methylated amorphous SiO$_{2}$ with 2.8 Si-CH$_{3}$/nm² and 1.4 OH/nm² (model of SiOCH), reaction O-H* + Ru(dmbd)(CO)3 → O-Ru(CO)3(dmbd·H)* (Ru(dmbd)(CO)3 = tricarbonyl(2,3-dimethylbutadiene)ruthenium), A = 1.45 nm², P = 10 Pa by transition-state theory on HSE06-D3(BJ)//r²SCAN+rVV10 (remark: r2SCAN+rVV10 missed its lab check on sticking probabilities; a lower path may exist; one patch of a glass that a learned potential made; the slab may have a lower form) => Arrhenius activation energy E$_{a}$ with the adsorbed state as initial state, T = 250 °C 1.20 eV, log10 of the rate constant from the adsorbed state in s⁻¹ at 250 °C 0.5, decadic logarithm of the reverse reaction rate constant, k in s⁻¹, at 250 °C 2.2, log10 of the site-normalised forward rate (s⁻¹) at 250 °C, reverse step neglected -7.7